Computed values

We ran DFT (r2SCAN) on P on Si's site near Si on Co's site in CoSi (space group P213) (remark: not checked against measurements; may not be converged with the cell's size) and found that its formation energy relative to that of P on Co's site is -0.79 eV.